With harmonic transition-state theory on RPBE//rev-vdW-DF2, we obtain for the reaction Ti(CH3CH(CH3)O)4(NH3)* → Ti(CH3CH(CH3)O)4(NH2)* + H* on N/Ti-terminated TiN(100) (remark: the barrier may be too low, as DFT didn't follow the whole path) a decadic logarithm of the forward rate coefficient in s⁻¹ at 200 °C of -10.8, a decadic logarithm of the forward rate coefficient in s⁻¹ at 300 °C of -6.5, a decadic logarithm of the forward rate coefficient in s⁻¹ at 400 °C of -3.6 and a base-10 logarithm of the per-site reverse rate constant in s⁻¹ at 300 °C and unit coverages of -11.1. Calculations on the reaction Al(MeCp)I* → Al(MeCp)* + I* on Al/Sc-terminated Al3Sc(111) with harmonic transition-state theory on r²SCAN+rVV10//rev-vdW-DF2 (remark: the same calculation in rev-vdW-DF2 missed its lab check on barriers; an adsorbate has partly split) yield a decadic logarithm of the forward rate coefficient in s⁻¹ at 200 °C of 11.8, a decadic logarithm of the forward rate coefficient in s⁻¹ at 300 °C of 11.9 and a decadic logarithm of the forward rate coefficient in s⁻¹ at 400 °C of 12.0. With harmonic transition-state theory on optB88-vdW//rev-vdW-DF2, we obtain for the reaction Ir(EtCp)(cod)* → Ir(EtCp)* + cod* on Ir(111) (cod: 1,5-cyclooctadiene) (remark: the same calculation in rev-vdW-DF2 missed its lab check on barriers; DFT didn't follow the whole path) a decadic logarithm of the forward rate coefficient in s⁻¹ at 200 °C of -3.1, a decadic logarithm of the forward rate coefficient in s⁻¹ at 300 °C of -0.2, a decadic logarithm of the forward rate coefficient in s⁻¹ at 400 °C of 1.8, a base-10 logarithm of the per-site reverse rate constant in s⁻¹ at 300 °C and unit coverages of -18.4 and a reactive sticking coefficient at 300 °C (log10) of -5.9. Calculations on SiH₂Cl* → SiH₂* + Cl* on the Si-terminated NiSi₂(111) surface with harmonic transition-state theory on r²SCAN+rVV10//rev-vdW-DF2 (remark: the same calculation in rev-vdW-DF2 missed its lab check on barriers) yield a decadic logarithm of the forward rate coefficient in s⁻¹ at 200 °C of 4.1, a decadic logarithm of the forward rate coefficient in s⁻¹ at 300 °C of 5.5, a decadic logarithm of the forward rate coefficient in s⁻¹ at 400 °C of 6.5 and a base-10 logarithm of the per-site reverse rate constant in s⁻¹ at 300 °C and unit coverages of 4.3. With harmonic transition-state theory on RPBE//rev-vdW-DF2, we obtain for NH* → H* + N* on Al-terminated Al₃Ta(110) a decadic logarithm of the forward rate coefficient in s⁻¹ at 200 °C of -3.1, a decadic logarithm of the forward rate coefficient in s⁻¹ at 300 °C of -0.2, a decadic logarithm of the forward rate coefficient in s⁻¹ at 400 °C of 1.8 and a base-10 logarithm of the per-site reverse rate constant in s⁻¹ at 300 °C and unit coverages of 7.3. With harmonic transition-state theory on rev-vdW-DF2, we obtain for the reaction CH3CH2CH2CH3* → CH3CH2CH2CH2* + H* on Mo(110) (remark: this method missed its lab check on barriers) a decadic logarithm of the forward rate coefficient in s⁻¹ at 200 °C of 6.0, a decadic logarithm of the forward rate coefficient in s⁻¹ at 300 °C of 7.1, a decadic logarithm of the forward rate coefficient in s⁻¹ at 400 °C of 7.8, a base-10 logarithm of the per-site reverse rate constant in s⁻¹ at 300 °C and unit coverages of 0.8 and a reactive sticking coefficient at 300 °C (log10) of -4.3. Calculations on the reaction Ru(CH2)Cp(CO)2* → RuCp(CO)2* + CH2* on Ru(0001) with harmonic transition-state theory on rev-vdW-DF2 (remark: this method missed its lab check on barriers) yield a decadic logarithm of the forward rate coefficient in s⁻¹ at 200 °C of 12.7, a decadic logarithm of the forward rate coefficient in s⁻¹ at 300 °C of 12.7, a decadic logarithm of the forward rate coefficient in s⁻¹ at 400 °C of 12.8 and a base-10 logarithm of the per-site reverse rate constant in s⁻¹ at 300 °C and unit coverages of 5.3. With harmonic transition-state theory on r²SCAN+rVV10//rev-vdW-DF2, we obtain for dissociation of adsorbed SiClF₃ into SiF₃* and Cl* on Si-terminated C54 TiSi₂(111) (remark: the same calculation in rev-vdW-DF2 missed its lab check on barriers) a decadic logarithm of the forward rate coefficient in s⁻¹ at 200 °C of 3.6, a decadic logarithm of the forward rate coefficient in s⁻¹ at 300 °C of 5.1, a decadic logarithm of the forward rate coefficient in s⁻¹ at 400 °C of 6.1, a base-10 logarithm of the per-site reverse rate constant in s⁻¹ at 300 °C and unit coverages of 1.5 and a reactive sticking coefficient at 300 °C (log10) of -8.5. Calculations on the reaction SiI3* → SiI2* + I* on Ni/Si-terminated NiSi(111) with harmonic transition-state theory on rev-vdW-DF2 (remark: this method missed its lab check on barriers) yield a decadic logarithm of the forward rate coefficient in s⁻¹ at 200 °C of 12.2, a decadic logarithm of the forward rate coefficient in s⁻¹ at 300 °C of 12.2 and a decadic logarithm of the forward rate coefficient in s⁻¹ at 400 °C of 12.3. With harmonic transition-state theory on optB88-vdW//rev-vdW-DF2, we obtain for the reaction RhO(MeCp)* → RhO* + (MeCp)* on Rh(111) (remark: the same calculation in rev-vdW-DF2 missed its lab check on barriers; close to its periodic image, so may depend on the cell's size; DFT didn't follow the whole path) a decadic logarithm of the forward rate coefficient in s⁻¹ at 200 °C of 4.3, a decadic logarithm of the forward rate coefficient in s⁻¹ at 300 °C of 5.6, a decadic logarithm of the forward rate coefficient in s⁻¹ at 400 °C of 6.5 and a base-10 logarithm of the per-site reverse rate constant in s⁻¹ at 300 °C and unit coverages of 8.1. Calculations on the surface reaction Al(CH₃CH(CH₂)CH₃)F₂(ads) → Al(CH₃CH(CH₂)CH₃)F(ads) + F(ads) on RhAl(110) with Al/Rh termination with harmonic transition-state theory on RPBE//rev-vdW-DF2 yield a decadic logarithm of the forward rate coefficient in s⁻¹ at 200 °C of 7.1, a decadic logarithm of the forward rate coefficient in s⁻¹ at 300 °C of 8.2, a decadic logarithm of the forward rate coefficient in s⁻¹ at 400 °C of 9.0, a base-10 logarithm of the per-site reverse rate constant in s⁻¹ at 300 °C and unit coverages of 11.6 and a reactive sticking coefficient at 300 °C (log10) of -1.9. Calculations on C–H bond cleavage in adsorbed cyclopentadiene to give adsorbed Cp and H on Al/Co-terminated CoAl(110) with harmonic transition-state theory on r²SCAN+rVV10//rev-vdW-DF2 (remark: the same calculation in rev-vdW-DF2 missed its lab check on barriers; the slab's lower magnetic state isn't used) yield a decadic logarithm of the forward rate coefficient in s⁻¹ at 200 °C of 5.1, a decadic logarithm of the forward rate coefficient in s⁻¹ at 300 °C of 6.7, a decadic logarithm of the forward rate coefficient in s⁻¹ at 400 °C of 7.8, a base-10 logarithm of the per-site reverse rate constant in s⁻¹ at 300 °C and unit coverages of 4.1 and a reactive sticking coefficient at 300 °C (log10) of 0.0. Calculations on the bond-breaking step that turns adsorbed CH₂N into adsorbed CH₂ plus nitrogen adatom on Al/Ir-terminated IrAl(110) with harmonic transition-state theory on RPBE//rev-vdW-DF2 yield a decadic logarithm of the forward rate coefficient in s⁻¹ at 200 °C of -8.3, a decadic logarithm of the forward rate coefficient in s⁻¹ at 300 °C of -4.5, a decadic logarithm of the forward rate coefficient in s⁻¹ at 400 °C of -1.8 and a base-10 logarithm of the per-site reverse rate constant in s⁻¹ at 300 °C and unit coverages of 2.4. With harmonic transition-state theory on rev-vdW-DF2, we obtain for the reaction WO2Cl2* + SiI3* → WO2Cl* + SiClI3* on Si-terminated tetragonal WSi2(112) (remark: this method missed its lab check on barriers; only an estimate, as no saddle converged; further bonds break past the saddle) a log10 k_fwd (s⁻¹ per site, unit coverages) at 200 °C of 0.3, a log10 k_fwd (s⁻¹ per site, unit coverages) at 300 °C of 2.5 and a log10 k_fwd (s⁻¹ per site, unit coverages) at 400 °C of 4.0. Calculations on the surface reaction SiCl₂CH₂CHCH₂* → SiClCH₂CHCH₂* + Cl* on the Ni-terminated δ-Ni₂Si(100) surface (axes b < a < c) with harmonic transition-state theory on RPBE//rev-vdW-DF2 yield a decadic logarithm of the forward rate coefficient in s⁻¹ at 200 °C of 9.3, a decadic logarithm of the forward rate coefficient in s⁻¹ at 300 °C of 9.9, a decadic logarithm of the forward rate coefficient in s⁻¹ at 400 °C of 10.4 and a base-10 logarithm of the per-site reverse rate constant in s⁻¹ at 300 °C and unit coverages of 10.9. Calculations on CH₃CCH* → CH₃CC* + H* on the Si-terminated TaSi₂(10-12) surface with harmonic transition-state theory on RPBE//rev-vdW-DF2 (remark: the surface itself rearranges) yield a decadic logarithm of the forward rate coefficient in s⁻¹ at 200 °C of 2.8, a decadic logarithm of the forward rate coefficient in s⁻¹ at 300 °C of 4.7, a decadic logarithm of the forward rate coefficient in s⁻¹ at 400 °C of 6.0, a base-10 logarithm of the per-site reverse rate constant in s⁻¹ at 300 °C and unit coverages of 4.7 and a reactive sticking coefficient at 300 °C (log10) of -0.1. Calculations on CH₂C(O)CH₂O* + O* → CH₂C(O)CHO* + OH* on Cu(111) with harmonic transition-state theory on r²SCAN+rVV10//rev-vdW-DF2 (remark: the same calculation in rev-vdW-DF2 missed its lab check on barriers) yield a log10 k_fwd (s⁻¹ per site, unit coverages) at 200 °C of 0.5, a log10 k_fwd (s⁻¹ per site, unit coverages) at 300 °C of 2.7, a log10 k_fwd (s⁻¹ per site, unit coverages) at 400 °C of 4.3 and a base-10 logarithm of the per-site reverse rate constant in s⁻¹ at 300 °C and unit coverages of 1.2. Calculations on the reaction CH2CH* + O* → C2H2* + OH* on W(110) with harmonic transition-state theory on rev-vdW-DF2 (remark: this method missed its lab check on barriers; a lower path, on which other bonds change too, may exist) yield a log10 k_fwd (s⁻¹ per site, unit coverages) at 200 °C of -0.6, a log10 k_fwd (s⁻¹ per site, unit coverages) at 300 °C of 1.8, a log10 k_fwd (s⁻¹ per site, unit coverages) at 400 °C of 3.5 and a base-10 logarithm of the per-site reverse rate constant in s⁻¹ at 300 °C and unit coverages of 1.9. Calculations on the reaction (Cp)* → cyclo[CCHCHCHCH]* + H* on Al/Ni-terminated NiAl(110) precovered with 12.8 Al per nm² (0.94 nm² cell) with harmonic transition-state theory on r²SCAN+rVV10//rev-vdW-DF2 (remark: the same calculation in rev-vdW-DF2 missed its lab check on clean surfaces' barriers; the surface itself rearranges) yield a decadic logarithm of the forward rate coefficient in s⁻¹ at 200 °C of -3.5, a decadic logarithm of the forward rate coefficient in s⁻¹ at 300 °C of -0.7 and a decadic logarithm of the forward rate coefficient in s⁻¹ at 400 °C of 1.3. With harmonic transition-state theory on optB88-vdW//rev-vdW-DF2, we obtain for CCHCO* → CHC* + CO* on Ni(111) (remark: the same calculation in rev-vdW-DF2 missed its lab check on barriers) a decadic logarithm of the forward rate coefficient in s⁻¹ at 200 °C of 8.8, a decadic logarithm of the forward rate coefficient in s⁻¹ at 300 °C of 9.7, a decadic logarithm of the forward rate coefficient in s⁻¹ at 400 °C of 10.3 and a base-10 logarithm of the per-site reverse rate constant in s⁻¹ at 300 °C and unit coverages of 0.2. Calculations on the reaction Mo(N(CH3)2)(NH2)* → Mo(N(CH3)2)* + NH2* on Mo/N-terminated β-Mo2N(001) with harmonic transition-state theory on optB88-vdW//rev-vdW-DF2 (remark: the same calculation in rev-vdW-DF2 missed its lab check on barriers) yield a decadic logarithm of the forward rate coefficient in s⁻¹ at 200 °C of 1.8, a decadic logarithm of the forward rate coefficient in s⁻¹ at 300 °C of 3.8, a decadic logarithm of the forward rate coefficient in s⁻¹ at 400 °C of 5.1 and a base-10 logarithm of the per-site reverse rate constant in s⁻¹ at 300 °C and unit coverages of 11.6.